{"compound": "Li12PtMo5O24", "space_group": "P1, #1", "method": "DFT-HSE06", "net magnetic moment [μB/atom]": 0.00}
{"compound": "TaMoTeF15", "space_group": "P-3, #147", "method": "r²SCAN+rVV10", "net magnetic moment [μB/atom]": 0.00}
{"compound": "K2PaSbO6", "space_group": "Fm-3m, #225", "method": "DFT-r2SCAN", "net magnetic moment [μB/atom]": 0.00}
{"compound": "CaLa2SnO6", "space_group": "P2_1/c, #14", "method": "r²SCAN+rVV10", "net magnetic moment [μB/atom]": 0.00}